Simulation summary

rev-vdW-DF2 run on reaction Hf(N(CH3)2)2* + H* → Hf(N(CH3)2)* + HN(CH3)2* on Hf/N-terminated HfN(100) (remark: the saddle is only one stage's, and another may be higher; a much lower path may exist; DFT didn't follow the whole path) finished: Hf-N bond length in the transition state (breaking bond) = 2.23 Å, N-H bond length in the transition state (forming bond) = 1.41 Å, imaginary frequency of the transition state (magnitude, rigid slab) = 1374 cm-1, Q_ads^TS (Bader, net) = 0.14 e, ZPE correction to the forward barrier = -0.01 eV